First-principles data

With r2SCAN meta-GGA, we obtain for CsK2I3 (P-3m1) (on the lattice of RbK2I3) a calculated minimum vertical band gap of 4.557 eV.